DFT results

Formula & Symmetry & Case & Method & Remark & Defect–dislocation binding energy at midgap EF, q = 0 at the core and q = +1 in the bulk, positive for attraction [eV] & Dislocation binding energy of the defect with charge +1, positive if attractive [eV] & Dislocation binding energy of the defect with charge 0, positive if attractive [eV] & Dislocation binding energy of the defect with charge -1, positive if attractive [eV] \\
\hline
elemental silicon (Si) & Fd-3m, no. 227 & B interstitial at the 90° Shockley partial dislocation, Burgers vector 1/6⟨112⟩, line along ⟨110⟩, glide plane (111), core structure: glide set, with the single-period reconstruction, one defect per 15.4 Å of line & DFT (r2SCAN) & this method missed its lab check & 2.10 & 1.67 & 2.40 & 2.58 \\